First-principles data

According to LAK on r2SCAN geometries, an O atom (bonded to 1 In, 1 Ga and 1 Zn; 3.13 Å from the defect) at interstitial H (charge -1; as H on metal; nearest metals In at 1.9 Å, In at 2.0 Å, Zn at 3.3 Å, Zn at 3.3 Å and Ga at 3.3 Å) in amorphous InGaZnO4 (remark: such values missed their lab check; a learned potential made the glass; usually not the lowest form at this charge) has a quadrupole coupling C_Q of ¹⁷O of 5.66 MHz.